{"formula": "hydroxyl-terminated wurtzite ZnO(0001) with bridging OH at a surface density of 5.6 nm⁻²", "case": "surface Zn atom (bonded to 3 O; 1.4 Å below the adsorbate-free surface's top heavy atom) beside reacted SiH3(NiPr2) (split into C6H16NSi (on O) and H (on Zn)), surface concentration Γ = 0.92 nm⁻²", "xc": "HSE06 ΔSCF on r2SCAN+rVV10 geometries", "remark": "its lab check passed, but had no case like this; the slab has an unscreened polarization field; the slab's own field lowers the top's lines by roughly 0.2 eV against the substrate's; other products may be lower", "core-level Zn 2p3/2 binding-energy shift (relative to the substrate's own line) [eV]": 0.96}